Simulation summary

We ran r²SCAN on Au7Ag [Fm-3m] and found that its D(E) averaged from about 0.2 eV below to about 0.2 eV above EF is 0.293 states/eV per atom.

We ran LDA on SnAl2BaO6 [P4/mmm] and found that its D(E) averaged from about 0.2 eV below to about 0.2 eV above EF is 0.288 states/eV per atom.

We ran PBE+SOC on 1T-TiTe2 [P-3m1] (+2.4% uniaxial strain along [1-100]) and found that its D(E) averaged from about 0.2 eV below to about 0.2 eV above EF is 0.496 states/eV per atom and its average band velocity magnitude at EF is 4.106 10⁵ m/s.

We ran LDA on Zr2C [R-3m] and found that its D(E) averaged from about 0.2 eV below to about 0.2 eV above EF is 0.495 states/eV per atom and its average band velocity magnitude at EF is 3.929 10⁵ m/s.